First-principles data

Crystal & Symmetry & Method & Result \\
\hline
La2CoCuO6 & R-3 & r2SCAN & volume 11.5 A^3/atom \\
LuAl2 & P6/mmm & HSE06 & average DOS within approximately ±0.2 eV of the Fermi level 0.302 states/eV per atom; mean magnitude of the group velocity on the Fermi surface 7.830 10⁵ m/s \\